First-principles data

the reaction MoOF4* → MoOF3* + F* on Mo(110) precovered with 10.7 NH per nm², 1.12 nm² cell / harmonic transition-state theory on RPBE//rev-vdW-DF2 (remark: the barrier may be too high, as the path starts above the reactants' lowest state; the layer rearranges into a higher form than its reference, and a lower one may exist; may be too fast, as any rise to the separated fragments isn't counted) / log10 of the forward rate constant in s⁻¹ at 200 °C 5.3 / log10 of the forward rate constant in s⁻¹ at 300 °C 6.6 / log10 of the forward rate constant in s⁻¹ at 400 °C 7.5 / log10 of the reactive sticking probability at 300 °C, assuming no blocking by the layer -5.6
gaseous SiH2(NMe2)2, name: bis(dimethylamino)silane / G0W0@ωB97X-D3(BJ)//ωB97X-D3(BJ) / binding energy of occupied level 1, counted from the highest, with levels of like energy grouped 8.7 eV / binding energy of occupied level 2, counted from the highest, with levels of like energy grouped 11.9 eV / binding energy of occupied level 3, counted from the highest, with levels of like energy grouped 12.4 eV / binding energy of occupied level 4, counted from the highest, with levels of like energy grouped 13.1 eV / binding energy of occupied level 5, counted from the highest, with levels of like energy grouped 13.9 eV / binding energy of occupied level 6, counted from the highest, with levels of like energy grouped 14.5 eV
V_O near the Al$_2$O$_3$/4H-SiC(0001) interface, 3.4 Å into the amorphous Al2O3 from interface 1, the Si face, (0001), of 4H-SiC against Al2O3, total charge +1, reaction: H in the O vacancy → the vacancy + H on a nearby anion / r²SCAN (remark: one path at one site in one model; may include a change elsewhere in the stack; more than one step, with one saddle converged; the products have a lower arrangement; not checked against measurements) / reverse activation energy 1.23 eV
4H-SiC (space group #186), vanadium dopant on a silicon site next to a missing carbon atom, on the hexagonal site of C and the quasi-cubic site of Si, magnetic moment 1 μB at charge +2 and 2 μB at charge +1, metastable configuration at charge +1 / HSE06 / ΔQ in the one-dimensional configuration coordinate diagram (+2/+1) 1.00 amu^½ Å / max. atomic displacement, +2/+1 0.11 Å
surface dissociation step CH$_3$CHCH$_2$* + * → CH$_3$CHCH* + H* on Al/Ru-terminated RuAl(110) / r²SCAN+rVV10//rev-vdW-DF2 (remark: not checked against measurements; the slab's lower magnetic state isn't used) / ΔE$_{rxn}$ (species adsorbed separately) -0.32 eV
ZnF$_2$(110) with a single extra ZnF$_2$ formula unit, ligand transfer F* + TiCl4 → Cl* + TiFCl3, which hands Cl to the added Zn atom (originally bonded to 5 F), surface unit cell of 1.65 nm² / HSE06-D3(BJ)//r²SCAN+rVV10 (remark: r2SCAN+rVV10 missed its lab check on barriers; a higher saddle may lie on the way; a lower path may exist; the saddle may be that of another motion) / barrier height measured from the adsorbed state 0.41 eV / E$_{TS}$ relative to the separated reactants -1.33 eV / reverse barrier from the adsorbed products 0.04 eV
β-Si$_3$N$_4$(10$\bar{1}$0) slab terminated by 4.5 NH$_2$ and 4.5 NH per square nanometer of surface, surface N atom (bonded to 2 H and Si, and to Al of the adsorbate; donating an H bond to N; level with the adsorbate-free surface's top heavy atom; one of 2 alike) beside intact adsorbed AlCl3, adsorbed at an areal density of 0.76/nm² / r²SCAN+rVV10 / minimum N–H bond length 1.02 Å / maximum bond distance r$_{max}$(N–H) 1.03 Å / r(N-Si) 1.80 Å / substrate–adsorbate bond distance d(N–Al) 2.02 Å / length of the hydrogen bond donated to nitrogen, measured between H and the acceptor 1.91 Å
the reaction Al(CH3)2Cl* → Al(CH3)2* + Cl* on Al/Ir-terminated IrAl(110) precovered with 15.6 Ir per nm², 1.02 nm² cell / r²SCAN+rVV10//rev-vdW-DF2 (remark: the same calculation in rev-vdW-DF2 missed its lab check on clean surfaces' barriers; the barrier may be far too high, as the path may not begin at the reactant's lowest pose; the clean surface's value is doubtful) / ΔΔE_TS (covered − clean, each vs. gas phase) -0.57 eV